DFT results

a collision-limit estimate on PBE0-D3(BJ) gives the gas-phase reaction GeH3(OtBu) → GeH2(OtBu) + H (remark: not checked against measurements) a log10 of an upper bound on the high-pressure rate constant in s⁻¹ at 200 °C of -19.6, a log10 of an upper bound on the high-pressure rate constant in s⁻¹ at 300 °C of -13.3 and a log10 of an upper bound on the high-pressure rate constant in s⁻¹ at 400 °C of -8.8.
harmonic transition-state theory on optB88-vdW//rev-vdW-DF2 gives HF* → F* + H* on CO-precovered Ru(0001) (3.9 CO/nm²) (surface cell area 1.02 nm²) (remark: the same calculation in rev-vdW-DF2 missed its lab check on clean surfaces' barriers; any barrier to entering the layer is left out) a common logarithm of the reaction probability per surface collision from the gas phase at 300 °C, layer blocking not included of -2.5.
rev-vdW-DF2 gives the reaction Ti(N(CH3)2)3(Cp)* → Ti(N(CH3)2)3* + (Cp)* on Si-terminated C54-TiSi2(111) (remark: this method puts whole depositions too far uphill; the surface itself rearranges) a reaction energy for separately adsorbed reactants and products of -0.25 eV.
ωB97X-D3(BJ) gives the gas-phase reaction Hf(N(CH3)2)3Cp + SiH3OH → Hf(N(CH3)2)3(OSiH3) + CpH (second reactant: a molecular model of a lone silanol, in its smallest model; surface modeled: silica) a Δ_rS(298 K, 1 bar) of 32.1 J/(mol K) and a reaction zero-point energy change ΔE_ZPE of -3.6 kJ mol⁻¹.
PBE0-D3(BJ)//ωB97X-D3(BJ) gives the gas-phase dissociative ionization e⁻ + Ru(MeCp)(dmpd) → Ru(dmpd) + MeCp⁺ + 2 e⁻ (dmpd: 2,4-dimethylpentadienyl) (remark: not checked against measurements; a ground state's spin is unsure) a thermochemical threshold E_th(0 K) of 13.12 eV.
r²SCAN + defect scattering theory gives P at an interstitial site (P_i) in ZrSi2 (Cmcm) (remark: not checked against measurements; a host atom left its site as it relaxed) a Δρ_0,avg/c in the dilute limit of 63.0 μΩ cm per at.%, a Δρ_0,a/c in the dilute limit of 35.7 μΩ cm per at.%, a dilute-limit defect resistivity per at.% for current along b of 127 μΩ cm per at.% and a c-axis residual resistivity per atomic percent in the dilute limit of 26.7 μΩ cm per at.%.
HSE06 ΔSCF on r²SCAN geometries gives substitutional Pd (PdSi) in diamond cubic Si (charge 0, atom: Si with 3 Si at 2.36 to 2.38 Å and 1 Pd at 2.37 Å, 2.4 Å from the defect) (remark: such values missed their lab check; the ground state's spin is unsure; one k-point can split like atoms by about 0.3 eV; the frozen core may make Si's shifts 10 to 20% too large) a Si 2p BE shift vs. pristine crystal of 0.26 eV.
r²SCAN predicts that an O atom (bonded to 4 In; 2.92 Å from the defect) at an O vacancy (charge +2; the missing O was bonded to 2 In and 1 Ga; nearest metals In at 2.4 Å, Ga at 2.5 Å, In at 2.6 Å, Ga at 3.2 Å and In at 3.4 Å) in amorphous InGaZnO4 with a low mass density of 5.24 g cm⁻³ (remark: not checked against measurements; a learned potential made the glass; without the cell's charged background, about 0.2 eV higher per unit of positive charge; with the core hole its sign may differ) has a ΔE_B(O 1s, initial state) with respect to the pristine-film O average of 0.29 eV and an O 1s binding energy shift without final-state effects, relative to the same atom in the absence of the defect of 0.28 eV.
HSE06 on r²SCAN geometries predicts that a Zn atom (neighbours O at 1.99, 2.03, 2.05 and 2.07 Å; H at 1.71 Å; nearest metal Zn at 2.91 Å; 1.71 Å from the defect) at interstitial H (charge 0; as H on metal; nearest metals Zn at 1.7 Å, Zn at 1.7 Å, Ga at 2.7 Å, Zn at 3.1 Å and In at 3.2 Å) in amorphous oxide with a metal composition of In:Ga:Zn = 1:1:2 (remark: a learned potential made the glass; the structure isn't a minimum in HSE06; the isotropic part lacks core polarization; this form is never the stable one in HSE06) has an isotropic ⁶⁷Zn hyperfine coupling constant of -35.8 MHz, a principal ⁶⁷Zn HFCC (smallest in magnitude) of -22.7 MHz, a zinc-67 principal hyperfine parameter A of intermediate magnitude of -34.9 MHz and a ⁶⁷Zn HFC tensor principal value of greatest magnitude of -49.9 MHz.
HSE06//r²SCAN+rVV10 predicts that α-cristobalite SiO2(101) with 4.9 × 10^14 cm⁻² single silanols, after adsorbing 2.5 × 10^14 cm⁻² HF (1.63 nm² surface cell) has a vacuum level shift relative to the unmodified surface, referenced to the electrostatic potential deep in the slab of 0.55 eV.
GGA-PBEsol predicts that antisite disorder in RuAl (Pm-3m) (long-range order parameter 0.91, where 1 is ordered and 0 random) (remark: run without spin, though such a defect may be magnetic) has a DOS at E_F of 0.80 states/(eV atom) and an E − E_perfect per atom of 0.051 eV per atom.
PBE0-D3(BJ)//ωB97X-D3(BJ) gives the gas-phase dissociative electron attachment e⁻ + AlMe(OSiMe3) → Al(OSiMe3) + CH3⁻ (remark: not checked against measurements) a thermochemical threshold E_th(0 K) of 1.54 eV.
DFT-LDA gives polar orthorhombic (Pca21) HfO2 with Mg on 3.12% of the cation sites and compensating vacancies on 1.56% of the O sites (stress-free, one quasi-random Hf31MgO63 cell, uniform polarization reversal with oxygen crossing the cation planes, through Pbcm) (remark: not checked against measurements) a ferroelectric switching barrier of 159.0 meV per formula unit, an end-point energy difference of the switching path (final minus initial) at fixed dopant arrangement of 0.0 meV per formula unit and a half of the polarisation reversal 2P_s along the c-axis of 66.3 μC/cm2.
r²SCAN predicts that Mo (Im-3m) ([211] tensile deformation with full transverse and shear relaxation) has an initial modulus of elasticity of 294 GPa.
r²SCAN+rVV10 predicts that the reaction PhCOOH → C7H5O2* + H* (PhCOOH = benzoic acid) on amorphous Si3N4 with 4.3 NH2 and 4.3 NH per nm² (1.16 nm² cell) (remark: not checked against measurements; its edge-sharing tetrahedra may be unusually reactive; one patch of a glass that a learned potential made; the slab has a lower form) has a ΔE_r for forming the adsorbed products from the non-interacting reactants of -1.39 eV.
r²SCAN on r²SCAN+rVV10 geometries gives the 180° DW on (10-10) in wurtzite-type Zn0.833Ca0.167O (inversion boundary IDB* with zigzag structure, one sample of random alloy disorder on 216 sites) (remark: not checked against measurements; the path didn't fully converge) a mean ΔE_DW,mig (flat wall, single step) of 204 mJ/m².